First-principles data

## ordered Hg0.5Zn0.5S [No. 31], antisite S on the Zn sublattice
HSE06 results
transition level above valence band (+1/0): 0.47 eV
transition level below conduction band (+1/0): 1.03 eV
transition level above valence band (0/-2): 1.29 eV
transition level below conduction band (0/-2): 0.21 eV

## AgAlTe2 (silver aluminium telluride) [No. 122], Ag self-interstitial
DD-RSH-CAM results
transition level above valence band (+1/0): 2.12 eV
transition level below conduction band (+1/0): 0.37 eV
transition level above valence band (0/-1): 2.19 eV
transition level below conduction band (0/-1): 0.30 eV